Crystal	Space group	System	Method	Remark	Result
SbB7N8	Imm2, No. 44	at the lattice parameters of AlB7N8	GFN1-xTB (tight binding)	-	density of states within about 0.4 eV of the Fermi energy 0.138 states/eV per atom
Co3Pd	Imm2	no spin	TPSS	doubtful	density of states within about 0.4 eV of the Fermi energy 2.544 states/eV per atom
CoNi3Si8	C2/m, No. 12	shear strain of +1.2% between the [010] and [100] directions	DFT (PBE)	-	density of states within about 0.4 eV of the Fermi energy 0.218 states/eV per atom; E_strained − E_unstrained 0.303 meV per atom; stress in shear 0.600 GPa
LiLaVAs2	Pmmm, No. 47	ferromagnetic (100) sheets with alternating magnetization	DFT (PBEsol)	-	density of states within about 0.4 eV of the Fermi energy 0.720 states/eV per atom; maximum spin magnetic moment on a single atom 1.852 μ_B; energy relative to the solution obtained from ferromagnetic initial spins 73.13 meV per V atom